Calculated properties

crystal & symmetry & case & theory & remark & result \\
\hline
SiMe3(OEt) adsorbed on TiN(111), with a full layer of O in the places of the next N & - & coverage 1.08 per nm², intact & r2SCAN+rVV10 & an idealized termination; a bond of the surface opens & surface distortion energy 1.44 eV; distortion energy of the adsorbate, E$_{dist}$,ads 0.26 eV; ΔE$_{int}$ of the deformed adsorbate and slab -2.69 eV; E$_{ads}$,nl (nonlocal dispersion part of the adsorption energy) -0.42 eV \\
fluorine-doped silicate glass (SiOF) with 7 at% F (Si$_{36}$F$_8$O$_{68}$ supercell) & - & reaction Si-O + HF → Si-F + H-O of one molecule with one Si-O bond, at one 1.63 Å bond picked as typical, with the attacked Si bonded to 4 O, and the leaving O to 2 Si at an angle of 130° to the bond, in the product & r2SCAN+rVV10 & the glass is a bond-switching model & Bader charge on Si at the site of attack 3.27 e; QTAIM charge of the leaving O atom -1.46 e; Bader charge on the F atom of the molecule -0.86 e; Bader charge of the transferred hydrogen 0.66 e \\
MgCp2 adsorbed on Si0.5Ge0.5(100)-(2×1), with one Cl on each dimer atom & - & coverage 0.82 per nm², reacted: MgC10H10Cl (with Cl from the surface, on Cl and Si), 3 Mg-C and 1 C-H bonds opened and 1 C-H bond formed & HSE06-D3//r2SCAN+rVV10 & not checked against measurements; one random arrangement of the alloy; other products may be lower & reactive chemisorption energy, gas-phase reference (negative = exothermic) -0.69 eV \\
m-HfO$_2$(001) on a-SiO$_2$ & - & O atom (bonded to 3 Hf at 2.04 to 2.09 Å; 5.9 Å into the monoclinic HfO2 from the interface) in a stack & HSE06 & one small model of the interface & IAO partial charge on O in the ground state -0.75 e \\
Al(dmap)(CH3)2 adsorbed on Al/Ni-terminated NiAl(110) & - & dmap: 1-dimethylamino-2-propoxide & rev-vdW-DF2 & - & d$_{min}$(Al–Ni), adsorbate Al to surface Ni 2.58 angstrom; shortest bond from adsorbate Al to surface Al 2.92 angstrom; d$_{min}$(O–Al), adsorbate O to surface Al 1.87 angstrom; d$_{min}$(N–Al), adsorbate N to surface Al 2.26 angstrom; longest aluminum-carbon bond length in the adsorbate 1.99 angstrom; maximum C–C bond distance in the adsorbate 1.54 angstrom \\
Cu$_2$O(100) surface bearing 5.6 bridging OH groups per nm², representing the native oxide of copper & - & HfCl4 adsorbed on a full inhibitor layer of aniline (bound by aniline + OH* → C6H6N* + H2O; 4.2 per nm²), less one molecule per cell,, 1.43 nm² cell, gas at 10 Pa & transition-state theory on rev-vdW-DF2//r2SCAN+rVV10 & not checked against measurements; with estimated vibrations & log10 of the equilibrium fractional coverage by the intact molecule at 250 °C, ignoring reactions -3.8 \\
clean (110) surface of tungsten & - & reaction Si2Cl6 → Si(SiCl3)Cl2* + Cl* at a full inhibitor layer of aniline (bound by aniline → C6H6N* + ½ H2; 2.0 per nm²), less one molecule per cell,, 1.48 nm² cell & rev-vdW-DF2//r2SCAN+rVV10 & not checked against measurements; other bonds change too & E(adsorbed products) − E(separated reactants) -4.02 eV \\
the gas-phase ion-pair formation e⁻ + GeMe2(OMe) → GeMe2⁺ + OCH3⁻ + e⁻ & - & - & r2SCAN-D4//ωB97X-D3(BJ) & not checked against measurements & thermochemical threshold E$_{th}$(0 K) 9.02 eV \\
(0001) surface of GaN with three quarters of the outermost gallium atoms bonded to NH$_2$ and the remainder to NH$_3$ & - & band of the scissor of NH2 bonded to Ga (mixed with the antisymmetric deformation of NH3 bonded to Ga; the highest in wavenumber of 4 such; one mode per cell), 1.0 nm² cell & r2SCAN+rVV10 & the slab has an unscreened polarization field & contribution of the assigned motion to the band 63 % \\
nickel silicide (NiSi$_2$) & Fm$\bar{3}$m, no. 225 & self-supporting film (orientation (100), thickness 1.79 nm), 13 atomic layers, both faces Si-terminated, 300 K, current along [011] & PBEsol on rescaled r2SCAN geometries & not checked against measurements & ballistic Landauer conductance per width 14.8 G₀/nm; G$_{ballistic}$/A 0.639 ×10¹⁵ S/m²; ballistic conductance per unit area relative to bulk 1.09; relative conductivity σ/σ$_{bulk}$ (constant-τ approximation, same τ for both) 1.11 \\
gas-phase reaction Ru(allyl)2(cod) → Ru(allyl)2 + cod & - & cod: 1,5-cyclooctadiene & PBE0-D3(BJ) & not checked against measurements; a ground state's spin is unsure & bond dissociation enthalpy at 298 K 232.5 kJ/mol; reaction entropy ΔS$_r$ (298 K, 1 bar) 236 J/(mol K) \\
reaction AlH(iPr-amd)* → Al(iPr-amd)* + H* on Al-terminated θ-CuAl2(001) & - & iPr-amd: N,N'-diisopropylacetamidinate & rev-vdW-DF2 & - & d(Al–H) at the transition state for the bond being cleaved 2.81 angstrom; magnitude of the TS imaginary frequency with the slab atoms held fixed 26 cm-1; change in forward activation energy on including zero-point energy 0.00 eV \\
nitrogen-deficient layered hexagonal GaN (no buckling allowed) with Zn at a cation fraction of 12.5% compensated by vacancies at 4.17% of the nitrogen positions & - & stress-free, one quasi-random Ga42Zn6N46 cell & r2SCAN+rVV10 & the same calculation in HSE06 missed its lab check & calculated E$_g$ (counting any defect levels) 0.57 eV \\
gas-phase reaction SiF3(Me-amd) → SiF2(Me-amd) + F & - & Me-amd: N,N'-dimethylacetamidinato & a collision-limit estimate on CCSD(T)//PBE0-D3(BJ) & not checked against measurements & upper limit of log10 k∞ (k∞ in s⁻¹) at 200 °C -56.6; upper limit of log10 k∞ (k∞ in s⁻¹) at 300 °C -43.6; upper limit of log10 k∞ (k∞ in s⁻¹) at 400 °C -34.4 \\
S at the Σ = 9 (221)[1$\bar{1}$0] symmetric tilt grain boundary in fcc Ir & - & substituting for Ir, 1.13 solute atoms per nm² & r2SCAN + Landauer transport & this method missed its lab check on pure metals' clean boundaries; may not be converged & excess specific resistance relative to the clean boundary 0.050 fΩ m²; resistance-area product 0.684 fΩ m²; electron reflection coefficient R (mean) 57.2 %; areal Landauer conductance 0.8369 ×10¹⁵ S/m² \\
C at the coincidence interface of Ru(0001) with β-Si$_3$N$_4$(0001) & - & one solute atom per 1.58 nm², matched at 25:3 surface cells, rotated by 30°, Si3N4 strained by 2.6% and 2.6% & r²SCAN & this method missed its lab check; an idealized interface, with no sites tried inside the Si3N4; includes a transfer of charge that parted faces wouldn't have & Rice-Wang embrittlement energy per solute atom, signed negative for embrittlers and positive for cohesion enhancers, solute ending up on the Si$_3$N$_4$ fracture surface 0.96 eV; areal change in work of separation caused by the solute (negative if embrittling), solute on the Si$_3$N$_4$ fracture surface 0.10 J m-2 \\
gaseous MoH2F⁺ & - & quintet, rearranged, cation of: fluorodihydridomolybdenum & ωB97X-D3(BJ) & - & harmonic vibrational frequency of mode 1 of 6 (ascending order) 254 cm-1; harmonic vibrational frequency of mode 2 of 6 (ascending order) 260 cm-1; harmonic vibrational frequency of mode 3 of 6 (ascending order) 698 cm-1; harmonic vibrational frequency of mode 4 of 6 (ascending order) 736 cm-1; harmonic vibrational frequency of mode 5 of 6 (ascending order) 1059 cm-1; harmonic vibrational frequency of mode 6 of 6 (ascending order) 4004 cm-1 \\
am-InGaZnO$_4$ & - & In atom (with a share of the trapped electrons; neighbours O at 2.14, 2.18 and 2.24 Å; nearest metal Zn at 2.94 Å; 2.59 Å from the defect) at interstitial H (charge -1; as a hydroxyl; nearest metals Zn at 2.4 Å, In at 2.6 Å, In at 2.6 Å, Zn at 2.8 Å and In at 3.2 Å) & r²SCAN & not checked against measurements; a learned potential made the glass; it may ionize in a larger cell; metals trap two of the electrons, and in HSE06 such forms are almost never as stable as charge +1; includes a lasting rearrangement of the glass; without the cell's charged background, about 0.2 eV higher per unit of positive charge; with the core hole its sign may differ & initial-state In 1s core-level shift (CLS) from the mean In binding energy in the defect-free film 0.17 eV; initial-state In 1s core-level binding energy shift relative to the same atom in the defect-free structure -0.09 eV \\
amorphous ternary oxide containing indium and zinc in a mole ratio of 1 to 2 & - & O atom (neighbours Zn at 2.00 Å (which has 4 O), Zn at 2.00 Å (4 O), Zn at 2.05 Å (4 O), In at 2.13 Å (3 O); 4.17 Å from the defect) at an O vacancy holding one H (charge 0; as H on metal; the missing O was bonded to 3 Zn; nearest metals Zn at 1.6 Å, Zn at 1.7 Å, Zn at 2.8 Å, Zn at 3.1 Å and In at 3.2 Å) & r²SCAN & a learned potential made the glass; this form is never the stable one in HSE06 & s contribution to the local spin moment in the PAW sphere 0.004 electrons; spin-up minus spin-down p occupancy of the atom's PAW sphere 0.067 electrons \\
gaseous BHMeCl⁺ & - & doublet, cation of: chloro(methyl)borane & ωB97X-D3(BJ) & - & center–ligand internuclear distance R(B–H) 1.228 angstrom; interatomic distance d(B-C) 1.667 angstrom; interatomic distance d(B-Cl) 1.642 angstrom; ∠C–B–Cl 132 deg; ∠C–B–H 97 deg; ∠Cl–B–H 131 deg \\
chlorinated ($\bar{1}$11)-oriented slab of monoclinic HfO$_2$ with 9.2 × 10¹⁴ chlorine atoms per cm² & - & reaction Hf* + 4 Cl* + 2 CH4(g) → Hf vacancy + HfCl2(CH3)2(g) + 2 HCl(g) at a top Hf atom (originally bonded to 4 O and 3 Cl), 1.31 nm² cell & RPBE//r2SCAN+rVV10 & r2SCAN+rVV10 missed its lab check on which materials etch; includes the strain of a crowded layer; may include a rearrangement of the surface & ΔE$_{rxn}$ per atom removed (overall reaction) 1.69 eV \\
the reaction Ru(tmm)* → Ru* + tmm* on Ru(0001) & - & tmm: trimethylenemethane & harmonic transition-state theory on optB88-vdW//rev-vdW-DF2 & the same calculation in rev-vdW-DF2 missed its lab check on barriers & log10 of the forward rate constant in s⁻¹ at 200 °C 8.2; log10 of the forward rate constant in s⁻¹ at 300 °C 9.0; log10 of the forward rate constant in s⁻¹ at 400 °C 9.5; base-10 logarithm of the per-site reverse rate constant in s⁻¹ at 300 °C and unit coverages 5.7 \\
Ca-Nb co-doped wurtzite GaN with 16.7% Ca and 8.33% Nb on the cation sites & - & stress-free, one quasi-random Ga36Ca8Nb4N48 cell & r2SCAN+rVV10 & - & N effective coordination number 3.6; average first-shell bond length of N 1.972 angstrom \\
uncharged aqueous species [Sb(SO$_4$)(OH)(H$_2$O)$_2$] & - & seesaw, singlet, ligand bound by 1 sulfuryl O; ligand, in any protonation state: sulfate & B3LYP-D4/C-PCM with no outer waters & - & harmonic frequency of the highest-energy normal mode 3801 cm-1 \\